{"formula": "Hf4Zr8C8S5", "sg": "Pm", "xc": "r2SCAN", "energy of formation [eV per atom]": -1.36}